When the reaction Si-H* + AlMe2Cl → Si-AlMeCl* + CH4 (ligand exchange on a hydrogen-ended surface) on (2×1) dimer reconstruction of silicon (100) bearing one chemisorbed hydrogen atom on each dimer atom (in-plane supercell area of 1.18 nm²) is calculated with transition-state theory on rev-vdW-DF2//r2SCAN+rVV10 (remark: not checked against measurements), the log10 of the rate constant (s⁻¹) for reaction from the adsorbed state at 300 °C is 2.5 and the log10 of the rate constant (s⁻¹) for reaction from the adsorbed state at 400 °C is 3.9.